Calculated properties

Within r2SCAN+rVV10 with HSE06 band edges, nitrogen at the sulfur position (NS) in CsTmS2 in R-3m is found to have a ZPL of the conduction-band-to-defect transition (initial charge state 0) of 2.15 eV, a Franck–Condon shift for electron capture at charge 0 of 0.74 eV, an average vibrational quantum for electron capture by a centre of charge 0 of 23 meV, a lower bound on the Huang–Rhys factor S for electron capture in charge state 0 of 32.2, a classical electron capture barrier for charge state 0 of 0.68 eV and a photoluminescence peak energy for radiative recombination of a conduction-band electron with the defect in charge state 0 of 1.42 eV. Within r2SCAN with HSE06 band edges, calcium at the yttrium position (CaY) in Y2(CN2)3 in C2/m (remark: further charges may be stable) is found to have a photoluminescence linewidth at 300 K for recombination of a conduction-band electron with the defect in charge state 0 of 0.48 eV. Within HSE, a hydrogen interstitial (H_i) in Y3AlO6 in Cmc21 is found to have a (1+/1-) charge transition level above the VBM of 3.56 eV and a (1+/1-) charge transition level below the CBM of 2.52 eV. Carbon at the nitrogen position (CN) in CaCuN in P42/mmc was studied in r2SCAN with HSE06 band edges, where its number of unpaired electrons (q = +1) equals 2 and its number of unpaired electrons (q = -1) equals 0.00.